First-principles data

Within a calculation of effective masses (r2SCAN on HSE06+D3's structure, without spin-orbit coupling), Zn2SeBr2 (No. 115) is found to have a mean hole mass of 1.03 mₑ, a density-of-states mass of the electrons of 0.24 mₑ, an electron mass in the lightest direction of 0.23 mₑ, an electron mass in the heaviest direction of 0.31 mₑ, an electrons' distance to the next band at their edge of 1.15 eV and a density-of-states mass of the holes of 3.61 mₑ.
Li3CdZn2Sb3 (No. 44) was studied in r2SCAN, averaged at 300 K, where its mean hole mass equals 0.27 mₑ.
PbGa2Br8 (No. 12) was studied in r2SCAN, averaged at 300 K, where its mean hole mass equals 3.77 mₑ.
Within r2SCAN+D4, averaged at 300 K, WO3 (No. 107) is found to have a mean hole mass of 1.57 mₑ.
Within r2SCAN, averaged at 300 K, Ruddlesden-Popper Ba2SnO4 (No. 139) is found to have a mean hole mass of 2.22 mₑ.
Pa2SnO6 (No. 162) was studied in r2SCAN+rVV10, averaged at 300 K, where its mean hole mass equals 1.29 mₑ.
GeCl2 (No. 14) was studied in r2SCAN, averaged at 300 K, where its mean hole mass equals 1.38 mₑ.
Lu2In4O9 (No. 165) was studied in r2SCAN, averaged at 300 K, where its mean hole mass equals 6.97 mₑ.
Within r2SCAN+rVV10, averaged at 300 K, Cs4BaAs2 (No. 132) is found to have a mean hole mass of 1.43 mₑ.
CaLa2S4 (No. 122) was studied in r2SCAN, averaged at 300 K, where its mean hole mass equals 1.00 mₑ.
Cs3TlCl4 (No. 221) was studied in r2SCAN, averaged at 300 K, where its mean hole mass equals 0.808 mₑ.
Within a calculation of effective masses (r2SCAN on HSE06's structure, without spin-orbit coupling), GaSbO4 (No. 13) is found to have a mean hole mass of 4.09 mₑ, a density-of-states mass of the electrons of 0.24 mₑ, an electron mass in the lightest direction of 0.23 mₑ, an electron mass in the heaviest direction of 0.26 mₑ, an electrons' distance to the next band at their edge of 3.87 eV and a density-of-states mass of the holes of 8.68 mₑ.
Within r2SCAN, averaged at 300 K, LiBiO2 (No. 13) is found to have a mean hole mass of 1.48 mₑ.
Within r2SCAN+rVV10, averaged at 300 K, Ba2Mg3MnSb4 (No. 156) is found to have a mean hole mass of 0.52 mₑ.
Within r2SCAN+rVV10, averaged at 300 K, Rb2LiInI6 (No. 225) is found to have a mean hole mass of 1.12 mₑ.
Cs2MnGeCl6 (No. 38) was studied in r2SCAN+rVV10, averaged at 300 K, where its mean hole mass equals 0.33 mₑ.
NaSrInO3 (No. 12) was studied in a calculation of effective masses (r2SCAN on HSE06's structure, without spin-orbit coupling), where its mean hole mass equals 2.35 mₑ, its density-of-states mass of the electrons equals 0.33 mₑ, its electron mass in the lightest direction equals 0.32 mₑ, its electron mass in the heaviest direction equals 0.35 mₑ, its electrons' distance to the next band at their edge equals 3.82 eV and its density-of-states mass of the holes equals 8.34 mₑ.
HfZrSe6 (No. 6) was studied in a calculation of effective masses (r2SCAN on HSE06+D3's structure, without spin-orbit coupling), where its mean hole mass equals 0.52 mₑ, its density-of-states mass of the electrons equals 1.47 mₑ, its electron mass in the lightest direction equals 0.12 mₑ, its electron mass in the heaviest direction equals 6.64 mₑ, its electrons' distance to the next band at their edge equals 0.44 eV and its density-of-states mass of the holes equals 1.33 mₑ.
LiLa4AgO8 (No. 65) was studied in r2SCAN, averaged at 300 K, where its mean hole mass equals 2.23 mₑ.
Within r2SCAN+rVV10, averaged at 300 K, ThHfTe4I4 (No. 5) is found to have a mean hole mass of 1.59 mₑ.
Within r2SCAN+rVV10, averaged at 300 K, OsSb2 (No. 58) is found to have a mean hole mass of 0.51 mₑ.
Within r2SCAN+rVV10, averaged at 300 K, GeSi (No. 186) is found to have a mean hole mass of 0.41 mₑ.
Zr2N2ICl (No. 25) was studied in r2SCAN+rVV10, averaged at 300 K, where its mean hole mass equals 0.55 mₑ.
Within r2SCAN+rVV10, averaged at 300 K, GaSe (No. 12) is found to have a mean hole mass of 0.87 mₑ. Measurements on GaSe (phase not stated) find a hole mass of 0.5 m_e (density-of-states, approximate value, p-type, Hall constant).